DFT results

the reaction SiFI3* → SiI3* + F* on Si-terminated MnP-type RhSi(011) (axes b < a < c) by r²SCAN+rVV10//rev-vdW-DF2 (remark: the same calculation in rev-vdW-DF2 missed its lab check; the path may rise further; only an estimate, as no saddle converged; a reactant or product has no intact minimum; further bonds break past the saddle) → transition-state energy relative to the adsorbed reactant 0.42 eV, saddle-point energy with respect to the gaseous reactant -0.49 eV
the reaction Ir(CH2CHCCH2)* → Ir* + CH2CHCCH2* on Ir(111) by RPBE//rev-vdW-DF2 → transition-state energy relative to the adsorbed reactant 0.78 eV
Al(CH₃CH(CH₂)CH₃)(CH₂CHCH₂)* → Al(CH₂CHCH₂)* + CH₃CH(CH₂)CH₃* on CoAl(110) (mixed Al/Co termination) by rev-vdW-DF2 (remark: this method missed its lab check) → transition-state energy relative to the adsorbed reactant 1.08 eV
BN* → B* + N* on the Si-terminated PtSi(011) surface (b < a < c setting) by r²SCAN+rVV10//rev-vdW-DF2 (remark: the same calculation in rev-vdW-DF2 missed its lab check; the surface itself rearranges; the barrier may be far too high, as the path may not begin at the reactant's lowest pose) → transition-state energy relative to the adsorbed reactant 2.75 eV